| Compound | Case | Functional | Remark | Result |
|---|---|---|---|---|
| bare W(110) | reaction MoCl5 → MoCl4* + Cl* at a full inhibitor layer of tris(dimethylamino)(methyl)silane (bound by SiMe(NMe2)3 → SiC5H15N2* + C2H6N*; 1.3 per nm²), 1.48 nm² cell | r2SCAN+rVV10 | the inhibitors move aside, over an unknown barrier | q_B(reacting Mo, TS) from Bader charge analysis 0.87 e; q_B(reacting Cl, TS) from Bader charge analysis -0.63 e |
| bare Mo(110) | reaction Ru(tmm)(CO)3 → Ru(tmm)(CO)2* + CO* (Ru(tmm)(CO)3 = tricarbonyl(trimethylenemethane)ruthenium) at a full inhibitor layer of acetylacetone (enol) (bound by Hacac → C5H7O2* + ½ H2; 3.3 per nm²), 1.54 nm² cell | r2SCAN+rVV10 | an unconfirmed saddle | q_B(reacting Mo, TS) from Bader charge analysis 0.51 e; q_B(reacting Ru, TS) from Bader charge analysis 0.81 e; q_B(reacting C, TS) from Bader charge analysis 0.24 e |
| a-SiO2 with an OH site density of 4.1 sites/nm² | reaction O-H* + MoCl5 → O-MoCl4* + HCl at a full inhibitor layer of trimethoxy(phenyl)silane (bound by SiPh(OMe)3 + H* → SiC8H11O2* + CH4O; 2.1 per nm²), 1.45 nm² cell | r2SCAN+rVV10 | an unconfirmed saddle; one patch of a glass that a learned potential made; the slab has a lower form | q_B(reacting Mo, TS) from Bader charge analysis 2.22 e; q_B(reacting Cl, TS) from Bader charge analysis -0.37 e |
| bare TiN(100) surface | reaction MoCl5 → MoCl4* + Cl* at a full inhibitor layer of benzenethiol (bound by PhSH → C6H5S* + ½ H2; 2.8 per nm²), less one molecule per cell,, 1.78 nm² cell | r2SCAN+rVV10 | an unconfirmed saddle; the inhibitors move aside, over an unknown barrier | q_B(reacting Mo, TS) from Bader charge analysis 1.38 e; q_B(reacting Cl, TS) from Bader charge analysis -0.66 e |